Calculated properties

1. Ni4Cd3Al (I4/mmm): MACE-MPA-0 (machine-learned potential) polycrystalline shear modulus in the Voigt-Reuss-Hill approximation 33.92 GPa, E_VRH 92.76 GPa, C11 187.9 GPa, C12 49.04 GPa, C13 110.6 GPa, C33 133.6 GPa
2. Kr (No. 166): rev-vdW-DF2 median energy of optical transitions 12.38 eV, E − E_hcp -0.01 meV atom⁻¹
3. Cd2Hg2ZnSe5 (I-4m2), -2% uniaxial strain along [001]: Stillinger-Weber (force field) total energy per atom referenced to zero strain 1.797 meV atom⁻¹, uniaxial stress (tension positive) -1.061 GPa
4. Ag2PbC2O6 (No. 147): r2SCAN+rVV10 V/N 14 A^3/atom
5. SiSe2 (No. 72), at a pressure of 6 GPa: DSH strong-absorption onset (α = 10 μm⁻¹) 3.871 eV, reflectance at 589 nm 20.69 %, real refractive index (589 nm) 2.669, 589 nm extinction coefficient 0.000, real refractive index (193 nm) 3.177, 193 nm extinction coefficient 1.807
6. Hf2SiGeO8 (No. 119): EV93 computed energy band gap 5.5 eV
7. AlMn (No. 221): r2SCAN meta-GGA average DOS within approximately ±0.2 eV of the Fermi level 0.513 states/eV per atom, mean Fermi velocity ⟨v_F⟩ 5.591 10⁵ m/s, spin polarisation near the Fermi level -38.59 %, maximum site-projected spin moment 3.327 μB [lab value: AlMn (τ, P4/mmm): ordered moment = 1.94 μB (for Mn)]
8. LaKSeTe (R3m): HSE06 hybrid DFT C33 42.62 GPa, C44 17.17 GPa, ν_H 0.247, longitudinal acoustic velocity (polycrystalline average) 3.451 km s⁻¹, isotropic aggregate V_S 2.000 km s⁻¹, Debye temperature Θ_D from the average sound velocity 200.6 K